{"formula": "NiVF₆", "sg": "R3̄, #148", "xc": "r2SCAN", "remark": "not the ground state", "formation energy [eV/atom]": -2.79}